{"compound": "SnIrTe4", "space_group": "P-1", "method": "DFT-HSE06", "calculated band gap Eg [eV]": 0.0}
{"compound": "Al2BP3", "space_group": "P3m1", "method": "rSCAN", "calculated band gap Eg [eV]": 1.4}
{"compound": "K3ClBr2", "space_group": "P-3m1", "method": "DD-r²SCANH", "calculated band gap Eg [eV]": 7.8}
{"compound": "BeZn3Te4", "space_group": "R3m", "system": "+4.5% shear strain between [1-100] and [0001]", "method": "HISS+SOC", "calculated band gap Eg [eV]": 2.5}
{"compound": "Ru2Sc3Mg", "space_group": "P4/mmm", "method": "SCAN", "calculated band gap Eg [eV]": 0.0}
{"compound": "Zr3CoNi2Ga3", "space_group": "P-62m", "system": "on the lattice of Zr3CoNi2Al3", "method": "optB86b-vdW", "calculated band gap Eg [eV]": 0.0}
{"compound": "TaPtS3Se", "space_group": "P3m1", "method": "MS0", "calculated band gap Eg [eV]": 0.0}
{"compound": "ScAsTe", "space_group": "P4/nmm", "method": "DFT-HSE06", "calculated band gap Eg [eV]": 0.0}
{"compound": "Cu3Ti", "space_group": "P4/mmm", "method": "DFT-HSE06", "calculated band gap Eg [eV]": 0.0}
{"compound": "K2PbSe2O8", "space_group": "R-3m", "system": "-1.6% biaxial strain in the (11-20) plane", "method": "DFT-r2SCAN", "calculated band gap Eg [eV]": 4.3}
{"compound": "AgRh2Ca2", "space_group": "C2/m", "method": "DFT-r2SCAN", "calculated band gap Eg [eV]": 0.0}
{"compound": "WZrTiN3", "space_group": "P-6", "system": "on the lattice of TiNbWN3", "method": "DFT-HSE06", "calculated band gap Eg [eV]": 0.0}